Calculated properties

At the PET-OMAD-S (machine-learned potential) level, monoclinic AlTa (#12) shows a formation energy of -0.1 eV/atom. In experiments on AlTa (phase not stated), the formation enthalpy is -19.2 kcal/mol (298 K).

At the DFT (r2SCAN) level, SiSn (R-3m) (remark: doubtful: it includes the strain energy of another functional's geometry) shows a formation energy of 0.2 eV/atom.

At the DFT (PBE) level, tetragonal Zr2Pb3O7 (#139) shows a formation energy of -2.2 eV/atom.

According to DFT (PBEsol), hexagonal TaAlSe4 (#187) (remark: doubtful: it includes the strain energy of another functional's geometry) has a formation energy of -0.6 eV/atom.

At the DFT-LDA level, rhombohedral InGaNSb (#160) shows a formation energy of -0.3 eV/atom.

According to DFT (PBE), Sr2YSbO6 (I4/m) has a formation energy of -2.7 eV/atom.

At the AM05 level, orthorhombic ordered Si0.125Ge0.875 (#25) shows a formation energy of 0.0 eV/atom.

At the SCAN level, In5AlP6 (P-4m2) shows a formation energy of -0.4 eV/atom.

According to BLYP, hexagonal NiPtCo6 (#187) (remark: doubtful: it includes the strain energy of another functional's geometry) has a formation energy of 0.0 eV/atom.

According to DFT (r2SCAN), hexagonal MoB2 (#194) has a formation energy of -0.3 eV/atom. Experiment gives MoB2 (hexagonal, P6/mmm) a formation enthalpy of -96.2 kJ/mol (298 K).

At the DFT (PBE) level, trigonal Al5InP6 (#157) shows a formation energy of -0.6 eV/atom.

At the PBE+D3(BJ) level, hexagonal SbVTe4 (#187) shows a formation energy of -0.1 eV/atom.

At the DFT (PBE) level, trigonal Fe4NbZr (#164) shows a formation energy of -0.2 eV/atom.

At the MACE-MPA-0 (machine-learned potential) level, orthorhombic Al2NP (#46) shows a formation energy of -0.8 eV/atom.

At the DFT-LDA level, tetragonal ordered ZnSe0.8Te0.2 (#119) shows a formation energy of -0.6 eV/atom.

At the PET-MAD-S 1.6 (machine-learned potential) level, trigonal PbSi3C2Ge2 (#156) shows a formation energy of 0.2 eV/atom.